r2SCAN predicts that tetragonal Y2MgS3 (space group I4/mmm, tetragonal) has a plasma frequency of 4.01 eV, a Fermi velocity vF (rms) of 7.01 ×10⁵ m/s, a resistivity–mean free path product (ρλ) of 22.2 ×10⁻¹⁶ Ω m², a lowest Drude plasma frequency of 0.84 eV, a maximum plasma frequency of 4.88 eV and a best-axis ρλ of 15.1 ×10⁻¹⁶ Ω m². r²SCAN shifted to the HSE06 gap gives RbZn2(SeO3)2(OH) (space group P-1) a RI (long-wavelength limit) of 1.73, an optical permittivity ε_opt of 2.98, an index of refraction at 589 nm of 1.75, a long-wavelength birefringence of 0.106, an optical anisotropy Δn (589 nm) of 0.114 and a Vd of 42. r2SCAN predicts that Sc6IrZn5 (space group Cmmm) has a density of states at the Fermi level with spin-orbit coupling of 0.56 per eV per atom and a cohesive energy with SOC of 3.70 eV/atom. r²SCAN+SOC predicts that C13H13NO3S (space group P21) has a spin-orbit-induced spin splitting in the valence band of 0.00 meV and a conduction band spin-splitting energy of 0.00 meV. r²SCAN+rVV10 predicts that monoclinic Tl3HgSe2 (space group C2/m, monoclinic) has an average QTAIM atomic volume of Tl of 28.3 Å3, an average QTAIM atomic volume of Hg of 27.2 Å3 and an average QTAIM atomic volume of Se of 29.7 Å3. r2SCAN gives tetragonal DyBi2O4I (space group P4/mmm, tetragonal) an E(VB) − E(VB−1) of 0.20 eV. r2SCAN predicts that La2CuSi (space group Amm2) has an optical absorption per unit volume of a small spherical particle in water between 400 and 700 nm of 18 μm²/μm³ and an optical absorption per unit volume of a small spherical particle in water between 700 and 1350 nm of 6.0 μm²/μm³. r²SCAN+rVV10 predicts that trigonal TlCaAsCl6 (space group P312, trigonal) has an E_f of -1.5 eV/atom. r2SCAN predicts that tetragonal LaNi2Ge2 (space group P4/nmm, tetragonal) has a n(Ge 4s) per atom summed over filled states of 1.4, a centroid of the occupied Ge 4s PDOS (EF = 0) of -8.86 eV, a n(Ge 4p) per atom summed over filled states of 3.0 and a centroid of the occupied Ge 4p PDOS (EF = 0) of -3.17 eV. r2SCAN predicts that La2Ir3PtSn4 (space group P-4m2) has an E_f of -0.7 eV/atom. r2SCAN predicts that orthorhombic Cs2PbO3 (space group Cmcm, orthorhombic) has a ratio of bulk to shear moduli (K/G) of 3.33, a longitudinal wave speed cL of 3.04 km/s, a transverse sound velocity of 1.41 km/s, a Debye velocity of 1.58 km/s, a Debye temperature (ΘD) of 167 K and a κL,min of 0.41 W/(m K). r²SCAN+rVV10 gives triclinic C13H11NO3S (space group P-1, triclinic) an average QTAIM atomic volume of C of 10.5 Å3, an average QTAIM atomic volume of H of 6.0 Å3, an average QTAIM atomic volume of O of 17.8 Å3, an average QTAIM atomic volume of N of 14.0 Å3 and an average QTAIM atomic volume of S of 5.6 Å3. r2SCAN predicts that monoclinic NaBi2NbO6 (space group P21/c, monoclinic) has an atomic volume of 14 A^3/atom. r²SCAN+rVV10 shifted to the HSE06 gap predicts that monoclinic Rb2Ac2HfS6 (space group C2/m, monoclinic) has a lowest photon energy with direct absorption coefficient α_dir ≥ 1 μm⁻¹ of 3.62 eV, a calculated offset of the absorption onset above the band gap of 0.21 eV, a lowest photon energy with direct absorption coefficient α_dir ≥ 10 μm⁻¹ of 3.80 eV, an α at 589 nm (direct transitions only) of 0.00 per μm and a photovoltaic efficiency limit of a 0.5 μm film from direct optical transitions of 0.8 %. r²SCAN+U predicts that monoclinic CsMoO(P2O7) (space group P21/c, monoclinic) has a second-order elastic constant C11 of 88.7 GPa, a second-order elastic constant C12 of 16.5 GPa, a second-order elastic constant C13 of 23.9 GPa, a second-order elastic constant C22 of 47.9 GPa, a second-order elastic constant C23 of 34.0 GPa and a second-order elastic constant C33 of 67.0 GPa. r2SCAN predicts that TiTaFeRu (space group F-43m) has a n(Ti 3d) per atom summed over filled states of 2.8, a centroid of the occupied Ti 3d PDOS (EF = 0) of -2.48 eV, a n(Ta 5d) per atom summed over filled states of 4.0, a centroid of the occupied Ta 5d PDOS (EF = 0) of -3.05 eV, a n(Fe 3d) per atom summed over filled states of 6.9 and a centroid of the occupied Fe 3d PDOS (EF = 0) of -2.08 eV. r2SCAN predicts that trigonal SrBeAsH (space group P3m1, trigonal) has a hole effective mass mh* in the (001) plane of 0.76 m0 and an effective hole mass along the crystallographic c axis of 0.96 m0. r²SCAN+rVV10 predicts that PbTcO4Br (space group C2/m) has a conduction-band effective mass along the [10−1] axis of 1.5 m0, an electron effective mass along b of 4.4 m0 and an electron m* at 24° relative to [101] of 8.3 m0. r2SCAN gives cubic Dy4Rh7Ge6 (space group Im-3m, cubic) an absorptive part of the interband relative permittivity at 3 eV of 17 and an absorptive part of the interband relative permittivity at 5 eV of 9.2. r²SCAN+rVV10 gives orthorhombic BaVTe3 (space group Cmc21, orthorhombic) a local magnetic moment on V of 1.76 μB. r2SCAN gives hexagonal Zr9Mo4S (space group P63/mmc, hexagonal) an electric field gradient Vzz at S of -2.75 ×10²¹ V/m², an asymmetry parameter η of the S EFG tensor of 0.00, an absolute value of the nuclear quadrupole coupling constant of sulfur of 4.61 MHz and a frequency of the uppermost S NQR line of 2.30 MHz. r²SCAN+rVV10 gives trigonal LiUI6 (space group P-31m, trigonal) a largest sphere-integrated spin magnetic moment of 1.43 μB. r²SCAN+rVV10 gives ZrTaS4 (space group P2/m) a n(Zr 4d) per atom summed over filled states of 2.7, a n(Ta 5d) per atom summed over filled states of 3.7, a n(S 3p) per atom summed over filled states of 4.5 and a centroid of the occupied S 3p PDOS (EF = 0) of -3.83 eV. r2SCAN predicts that cubic PdPtCuGa (space group F-43m, cubic) has a density of states at the Fermi level of 0.40 per eV per atom. r2SCAN gives GeTe2O6 (space group C2/c) a n(Ge 4s) per atom summed over filled states of 0.5, a VBM-referenced center of mass of the occupied Ge 4s partial DOS of -8.12 eV, a n(Ge 4p) per atom summed over filled states of 1.0, a VBM-referenced center of mass of the occupied Ge 4p partial DOS of -4.71 eV, a n(Te 5s) per atom summed over filled states of 1.4 and a VBM-referenced center of mass of the occupied Te 5s partial DOS of -8.32 eV. r2SCAN gives orthorhombic Sc5TiRu6 (space group Cmmm, orthorhombic) an interband ε2 averaged over 800–2500 nm of 9.3. r2SCAN predicts that tetragonal Ba2Au5Ga (space group I4mm, tetragonal) has a ρλ along the worst axis of 38.4 ×10⁻¹⁶ Ω m². r2SCAN predicts that TiTa2Rh (space group P4mm) has a Ti 3d partial density of states at the Fermi level per eV per Ti atom of 0.53, a Ta 5d partial density of states at the Fermi level per eV per Ta atom of 0.52 and a Rh 4d partial density of states at the Fermi level per eV per Rh atom of 0.36. r2SCAN gives cubic Ba2AlPaO6 (space group Fm-3m, cubic) a frequency of the uppermost O NQR line of 0.209 MHz. r2SCAN predicts that hexagonal BaAg3In2 (space group P6/mmm, hexagonal) has a ρλ along the worst axis of 17.7 ×10⁻¹⁶ Ω m². r2SCAN gives ordered inverse spinel magnesium indium oxide (space group P4122, tetragonal) a bulk elastic modulus of 155 GPa. r2SCAN gives monoclinic RbEr(SeO3)Cl2 (space group P21/c, monoclinic) (remark: 4f levels left out) a calculated band gap of 4.9 eV.